formula  system  functional  remark  energy relative to the wurtzite phase [meV per formula unit]
zinc blende AlN with Zn on 8.33% of the cation sites and Si on 8.33% of the cation sites  stress-free, one quasi-random Al40Zn4Si4N48 cell  DFT (LDA)  not checked against measurements  7.9
layered hexagonal AlN (constrained planar) with 16.7% of the cations replaced by In in complete columns along the c axis  variable-cell relaxation to zero stress, Al40In8N48 supercell  DFT (LDA)  not checked against measurements  299.1
sphalerite-structure AlN:Ga (83.3 at.% of cations)  cell and ions relaxed to zero stress, single Ga40Al8N48 SQS cell  DFT (LDA)  not checked against measurements  13.4
co-substituted layered hexagonal AlN (no buckling allowed) with Mg at a cation fraction of 2.08% and O at an anion fraction of 2.08%  cell and ions relaxed to zero stress, single Al47MgN47O SQS cell  DFT (r2SCAN)  not checked against measurements  216.0